DFT results

At the DFT-LDA level, HfTaCN in P3m1 (remark: doubtful: it includes the strain energy of another functional's geometry) shows a formation energy of -1.30 eV/atom.
At the DFT (PBEsol) level, AlCu in P63/mmc shows a formation energy of -0.01 eV/atom. Measurements on AlCu (C2/m) find a formation enthalpy of -9.8 kcal/mol, or -0.212 eV/atom (298 K).
At the revPBE level, BaSrZr2O6 in Amm2 (started as Amm2) (remark: doubtful: it includes the strain energy of another functional's geometry) shows a formation energy of -3.11 eV/atom.
At the DFT (r2SCAN) level, CdGaAlSe4 in I-4 shows a formation energy of -0.86 eV/atom.